First-principles data

When Al(CH3)2 adsorbed on Al-terminated RuAl(100) precovered with 1.9 chd per nm² (1.61 nm² cell, chd: 1,3-cyclohexadiene) is calculated with rev-vdW-DF2 (remark: the program warned about an electronic state), the d$_{min}$(Al–Ru), adsorbate Al to surface Ru is 2.53 Å, the minimum Al-Al bond length between adsorbate and surface is 2.61 Å, the d$_{min}$(C–Al), adsorbate C to surface Al is 2.37 Å, the largest Al-C bond length inside the adsorbate is 2.10 Å and the largest C-H bond length inside the adsorbate is 1.11 Å.